DFT results

[r²SCAN+U] CrOF [P21/c]: hole mass (along b) = 5.6 m_e, hole mass (along c) = 7.5 m_e